Within HISS, CO2-III in Cmce is found to have a calculated bandgap energy of 9.33 eV.